Simulation summary

Compound	Space group	Theory	Remark	Alloy formation enthalpy from the P-3m1 parent compounds SnHgS2 and SnCdS2 [meV/atom]
Sn4CdHg3S8	P-3m1	GGA-PBEsol	doubtful: the cell and its end members may not have kept one structure	63.22
Sn4Cd3HgS8	P-3m1	vdW-DF-C09	doubtful: it includes the strain energy of another functional's geometry	242.5